DFT results

* Al1 Ga1 Mg4 Pd2 (P-62m): DFT-PBEsol configurational energy (P-6m2 ordering taken as zero) -2.347 meV atom⁻¹
* Zr4AlIn (Pmma): PET-OMat-S (machine-learned potential) configurational energy (P-6m2 ordering taken as zero) -1.267 meV atom⁻¹